Simulation summary

compound & case & theory & absorbed-to-incident intensity ratio I_abs/I0 at 589 nm (free-standing film) [%] & absorbed-to-incident intensity ratio I_abs/I0 at 193 nm (free-standing film) [%] \\
\hline
ordered PbSe0.5Te0.5 & ultrathin sheet, in the unit cell of Sn2SeTe & PBEsol & 30.59 & 6.736 \\